First-principles data

LaYTa2O8 (C2)
functional: GGA-PBEsol
hole effective mass (harmonic mean over directions): 2.086 m₀

Al2Cu (P-3m1), (0001) surface, 18.7 Å thick film
functional: GGA-PBE
surface energy per unit area: 1.16 J m⁻²

TiGeSi (F222)
functional: GGA-PBEsol
formation energy: -0.57 eV/atom

Os2P2NCl (Pc), (010) surface, 5.6 Å thick film
functional: LDA
nearest-neighbor distance averaged over all atoms: 2.008 Å
film thickness (nucleus to nucleus): 5.889 Å
min. internuclear distance: 1.685 Å

Ti2SiGe (P-6m2), (010) surface, 3.5 Å thick film
functional: GGA-PBEsol
work function Φ: 4.48 eV

CaF2-type NiSi2, germanium on the silicon site, on 1 of 16 sublattice sites
functional: PET-MAD-S 1.6 (machine-learned potential)
substitutional energy: 0.53 eV

In2GaP3 (I-4m2), (100) surface, 10.1 Å thick film
functional: PBEsol+D3(BJ)
EA: 4.14 eV

Ga3PAsSb (Imm2), neutral phosphorus-on-antimony antisite, 30 atoms per supercell, pure elements as reference
functional: PET-OMat-S+D3(BJ) (machine-learned potential)
E_form: -0.73 eV

H5As3O10 (P-1), freestanding sheet, 1-layer
functional: rev-vdW-DF2
geometric thickness (center to center of the outermost atoms): 5.877 Å
a-axis lattice constant: 4.657 Å
b lattice parameter: 7.226 Å

Ni4As3Bi (Imm2), (100) surface, 5.5 Å thick film
functional: LDA
density of electronic states g(E) within roughly 0.2 eV on either side of the Fermi level: 0.490 states/eV per atom

Nb3CN2 (P-6m2), (11-20) surface, 6.0 Å thick film
functional: GGA-PBE
work function Φ: 4.01 eV

GeSi3O8 (C2), aluminum on the silicon site (site 1 of 2), on 1 of 6 sublattice sites
functional: optB88-vdW
cell spin magnetic moment: 1 μ_B
maximum spin magnetic moment on a single atom: 0.179 μ_B